First-principles data

Task: estimate the r2SCAN meta-GGA result for half-Heusler BiCoZr.
Answer: volume 19.7 Å³/atom

Task: estimate the VASP (PBEsol, Makov-Payne) result for threefold-coordinated F next to Mg in HfO2 at Δμ(O) = −3 eV.
Answer: depth of the first electron 0.000 eV, relaxation energy of the first electron 0.000 eV and binding energy 1.02 eV

Q: What does r2SCAN meta-GGA give for Y3S2F5 (R-3m)?
A: The energy of formation is -3.75 eV/atom.

Q: What does r2SCAN+rVV10 give for LiS2Sn (P-3m1, No. 164)?
A: The density is 4.06 g/cm³, the energy above competing phases is 129 meV/atom, the cohesive energy is 3.61 eV/atom and the states at Fermi level is 0.40 per eV per atom.

Q: What does r2SCAN+rVV10 give for spinel cadmium thioaluminate?
A: The density is 3.62 g/cm³, the energy above competing phases is -26 meV/atom and the cohesive energy is 4.17 eV/atom.
As measured, CdAl2S4 (Fd-3m) has a density of 3.65 g/cm³ (spinel, high-pressure phase, made at 4.5 GPa and 400 C, X-ray density).

Q: What does r2SCAN meta-GGA give for Cu4Lu3Sn4(20-1) (C2/m, No. 12) (remark: on (20−1), nearest to Lu and Sn)?
A: The barrier to splitting adsorbed NH3 in r2SCAN is 1.23 eV, the transition-state energy for splitting NH3 in r2SCAN is -0.07 eV and the energy of NH3's fragments side by side in r2SCAN is -0.89 eV.

Q: What does r2SCAN+rVV10 give for Al2BaTe4 (P4/nbm, No. 125)?
A: The energy of formation is -1.06 eV/atom.

Task: estimate the r2SCAN meta-GGA result for CdTe: CdTe with 1 As and 3 Se added, and 3 Te removed, in charge state +1, structure 92e316.
Answer: energy from the start -0.09 eV

Q: What does our DFT code (PBE) give for the Au3Pd/Ir(111) surface (T = 150 °C)?
A: The d-band centre is -3.63 eV, the lowest exchange energy with the second layer is 0.82 eV, the C-O stretch of atop CO is 2071 cm⁻¹ and the desorption temperature is 295 K.

Q: What does DFT (PBE) give for a (103) slab of Ni2Si (dinickel silicide) (I4/mmm, No. 139) (spin-restricted)?
A: The surface energy is 1.65 J/m2.

Q: What does rev-vdW-DF2 give for Ti2BCl2 (R-3m)?
A: The barrier to sliding is 0.89 meV/Å² and the barrier to sliding, at the harder gap if there are two is 0.89 meV/Å².

Task: estimate the r2SCAN+rVV10 result for BaInLuSe4 (Pnma, No. 62).
Answer: energy of formation -1.72 eV/atom

Task: estimate the DFT code (PBEsol) result for Si: silicon with 3 Ag and 1 H added, structure 601cf1.
Answer: energy from the start -1.61 eV

Q: What does r2SCAN meta-GGA give for SiC: 4H-SiC with 3 C added, in charge state +1, structure 01253f?
A: The energy from the start is -5.52 eV.

Task: estimate the HSE06 hybrid DFT result for Cd2O6PSb (Cmc2_1, No. 36).
Answer: calculated least direct gap 3.87 eV and density 5.61 g/cm³

Task: estimate the DFT code (r2SCAN) result for ZnTe, doped with 10^17 cm⁻³ P, grown at 700 °C with anion share 0.5.
Answer: log10 of the holes per cm³ 17.67 and supersaturation -0.889 eV

Task: estimate the DD-RSH-CAM with spin-orbit coupling result for Br2Cd3 (P-3m1, No. 164).
Answer: calculated excess of the least direct gap over the band gap by DD-RSH-CAM 0.52 eV

Task: estimate the VASP (PBE-D3) result for ATO-framework AlPO4 at T = 345 K and P = 1 bar (pure xenon gas).
Answer: heat of adsorption 35.8 kJ/mol, barrier through the crystal 0.133 RT and log10 of the Henry constant in mmol/(g bar) 1.43

Q: What does DFT (PBE) give for BaGeLiPd(10-1) (P2_1/m, No. 11)?
A: The work function is 2.31 eV.

Q: What does HSE06 hybrid DFT give for S4SiZr (P-1, No. 2)?
A: The calculated band gap is 2.72 eV.

Q: What does r2SCAN+rVV10 give for Ba2ZnBiN (P21/m)?
A: The calculated band gap is 0.45 eV.

Q: What does VASP (RPBE) give for Pt/Rh(111) at 160 °C and 100 Pa?
A: The lowest exchange energy with the second layer is 0.28 eV, the barrier of O + H is 0.99 eV, the barrier of OH + H is 0.56 eV and the log10 of the cleaning time in seconds is 0.13.

Task: estimate the r2SCAN+rVV10 result for AlInO3(21-30) (P6_3/mmc, No. 194).
Answer: surface energy 1.65 J/m2

Task: estimate the DFT code (r2SCAN) result for a solid solution of 28 mol% GaSb in AlSb, Zn-doped at a level of 10^19.35 cm⁻³, grown under hydrogen (10^−1 bar, 700 °C, anion share 0.7) and thermally annealed at 450 °C (remark: in holes, at the solubility limit).
Answer: log10 of the doping limit per cm³ 20.62